Calculated properties

DFT-HSE06 run on LaAg2O4 (C2/c) (remark: doubtful: the run may have ended in a false, metastable or unconverged electronic or spin state) finished: DOS within ~0.4 eV of E_F = 0.312 states/eV per atom